DFT results

compound & symmetry & system & method & remark & result \\
\hline
reaction intermediate of RuF5 + SiH2I2 → RuF4I + SiH2FI (ligand exchange, gas phase) & - & quartet, whose only reacting bonds are the old Ru-F and the new Si-F & ωB97X-D3(BJ) & - & S − S(separated reactants) at 298 K and 1 bar -151.2 J/(mol K); Ru–I bond length (additional bond between the reactants) 2.80 Å; Mayer bond order for the additional inter-reactant Ru-I bond 0.49; net Hirshfeld charge on the first reactant moiety -0.46 e; α minus β electron population on the first reactant's atoms 2.04 \\
SiH2Cl2 adsorbed on Co/Si-terminated CoSi(100) precovered with 3.2 Me-amd per nm² & - & 1.56 nm² cell, Me-amd: N,N'-dimethylacetamidinate & rev-vdW-DF2 & it may split as it lands; the layer has a lower arrangement that the search missed & r(Cl–Si) within the adsorbate 2.07 Å; r(Si–H) within the adsorbate 1.48 Å \\
H3PO4-aided attack of water that breaks the Ge–Ge bond of the Ge cluster model Ge(GeH3)3-GeH3 in the aqueous phase & - & 3 further explicit waters, etchant at 1 mol/L, direct path with no adduct & ωB97M-V/SMD//B3LYP-D4 & this method missed its lab check & electronic energy of the entrance-channel complex relative to the separated-reactant asymptote -34.6 kJ mol⁻¹; electronic energy of the first transition state relative to the separated reactants (Ge-O forms and Ge-Ge breaks) 125.5 kJ/mol; electronic energy of intermediate IM (target bond cleaved, entering group bonded to the central atom) measured from the separated-reactant limit 121.1 kJ mol⁻¹; second-step (H transfer) transition-state electronic energy relative to the reactants at infinite separation 126.1 kJ mol⁻¹ \\
polar orthorhombic (Pca21) Hf0.5Zr0.5O2 with N on 3.12% of the anion sites and compensating vacancies on 1.56% of the O sites & - & (111) film at 0% biaxial strain, one quasi-random Hf16Zr16O61N2 cell, single domain, axis 1 the long one and 3 along the polarization as counted from fluorite & PBEsol & not checked against measurements & d33,f along the film normal -1.56 pm/V \\
In2O3:I (Ia-3, [I] = 9.5×10²⁰ cm⁻³, 2.08% of O sites) & - & periodic array of neutral dopants, at the undoped r2SCAN lattice, no spin-orbit coupling & LAK on r2SCAN geometries & not checked against measurements & doping-induced shift of the lowest sublevel of the split valence band edge -0.161 eV; share of the valence-band-edge spectral weight in the lowest split level 26 %; ΔE on doping of the 2nd-lowest split VBM level -0.059 eV; SW of the 2nd-lowest VBM sublevel 11 %; doping-induced shift of the third-lowest split valence band edge level -0.009 eV; spectral weight of the third-lowest component of the split valence band edge 51 % \\
ferroelectric o-phase (Pca21) HfO2 (001) layer between two grounded Mo (110) contacts & - & 8 cation planes thick, bcc Mo strained to fit the film, abrupt single-domain model, polarization counted from cubic fluorite, with 1 O removed for each outermost cation at its top interface, polarized away from the top interface, planes counted from the interface that the polarization points away from & r2SCAN+rVV10 & not checked against measurements & layer-resolved out-of-plane cation–anion polar shift (cation layer 2) 0.30 Å; layer-resolved out-of-plane cation–anion polar shift (cation layer 3) 0.31 Å; layer-resolved out-of-plane cation–anion polar shift (cation layer 4) 0.31 Å; layer-resolved out-of-plane cation–anion polar shift (cation layer 5) 0.32 Å; layer-resolved out-of-plane cation–anion polar shift (cation layer 6) 0.32 Å; layer-resolved out-of-plane cation–anion polar shift (cation layer 7) 0.32 Å \\
cubic Y2O3 & Ia-3, #206 & vanadium replacing yttrium, on the Y site with 6 O neighbours at a mean 2.28 Å, net spin 0 μB at charge +2 and 1 μB at charge +1 & r2SCAN & such barriers missed their lab check, and real ones can be far lower & classical barrier to electron trapping by the defect in charge state +2, from configuration-coordinate curves 0.71 eV; Marcus barrier height for electron trapping at the defect with charge +2 0.81 eV \\
monoclinic ZrO2 & - & silicon–tantalum defect pair (Si_{Zr}–Ta_{Zr}), charge +1, C1 symmetry, local vibrational mode: the 2nd highest of 2, mainly a stretch of O-Si & RPBE at r2SCAN's lattice & its lab check passed, but had no case like this & harmonic frequency 843 cm-1 \\
N_O point defect close to the interface of amorphous Al2O3 on amorphous InGaZn4O7 & - & 0.3 Å into the amorphous Al2O3 from interface 1, at a site bonded to 1 Al + 1 Ga + 2 Zn, Fermi level at the VBM of amorphous InGaZn4O7, against N2 molecules and O2 molecules & HSE06 & one site in one model; not checked against measurements & E_f (q = -1) 6.02 eV \\
bare Al(111) & - & band of the rock of CH3 bonded to N (mixed with the antisymmetric deformation of CH3 bonded to N; the highest in wavenumber of 3 such; 4 modes per cell) at the reacting site after the step Hf(NMe2)4 → Hf(NMe2)3* + NMe2*, 1.1 nm² cell & rev-vdW-DF2 & such values missed their lab check in r2SCAN+rVV10; the product may have lower forms & mean harmonic wavenumber weighted by IR intensity 1228 cm-1 \\
F–H bond cleavage in adsorbed HF, leaving F* and H*, on RuAl(110) with mixed Al/Ru termination & - & - & harmonic transition-state theory on RPBE//rev-vdW-DF2 & - & decadic logarithm of the forward rate coefficient in s⁻¹ at 200 °C 9.4; decadic logarithm of the forward rate coefficient in s⁻¹ at 300 °C 9.8; decadic logarithm of the forward rate coefficient in s⁻¹ at 400 °C 10.1; base-10 logarithm of the per-site reverse rate constant in s⁻¹ at 300 °C and unit coverages 1.9; log10 of the reactive sticking coefficient at 300 °C -3.7 \\
wurtzite GaN & P63mc & Mn on Ga's site next to Sc on Ga's site, charge +2, spin 1, about Cs symmetry, nucleus: Mn with 4 N at 1.78 to 1.81 Å, part of the defect and with the most spin & r2SCAN on HSE06 geometries & - & atomic spin population (Voronoi partitioning) 1.941 electrons \\
amorphous phase of In-Ga-Zn-O with 1:2:1 cation stoichiometry & - & Zn atom (bonded to 3 O and 1 H; to 4 O without the defect; 1.78 Å from the defect) at an O vacancy holding one H (charge +1; as H on metal; the missing O was bonded to 1 In, 1 Ga and 1 Zn; nearest metals Zn at 2.0 Å, Ga at 2.0 Å, In at 2.9 Å, Ga at 3.1 Å and Ga at 3.2 Å) & r2SCAN & not checked against measurements; a learned potential made the glass; without the cell's charged background, about 0.2 eV higher per unit of positive charge; with the core hole its sign may differ & Zn 1s binding energy shift without final-state effects, relative to the Zn average in the defect-free film 0.58 eV; initial-state Zn 1s core-level binding energy shift relative to the same atom in the defect-free structure 1.03 eV \\
HfC & Fm-3m, #225 & V_Hf–B complex, B next to 4 C, host C displaced off the lattice sites & r2SCAN & not checked against measurements; the lone vacancy reconstructs, with host C displaced off the lattice sites & Eb of interstitial B to the vacancy (no ZPE, Eb > 0 for attraction) 4.97 eV; interstitial B–vacancy binding energy including zero-point energy (positive = attractive) 5.00 eV \\
ZrHfO4 & Pc, #7 & nitrogen replacing oxygen, polar orthorhombic phase, Hf and Zr in alternate (001) planes, charge +2, at a 3-fold site of O, C1 symmetry, atom: the defect's N, with 1 O, 1 Hf and 1 Zr as neighbours & r2SCAN & - & largest eigenvalue of the on-site force-constant matrix (all other atoms held fixed) 29.4 eV/Å²; self-force constant along the middle principal axis with the rest of the lattice frozen 22.4 eV/Å²; lowest eigenvalue of the single-atom Hessian (all other atoms frozen) 5.81 eV/Å² \\
SiCl3CH3 on Co(0001) & - & - & optB88-vdW//rev-vdW-DF2 & the same calculation in rev-vdW-DF2 missed its lab check & adsorption energy E_ads (negative = bound) -0.58 eV; formation energy referenced to gas-phase CH4, SiH4, HCl and H2 -3.04 eV \\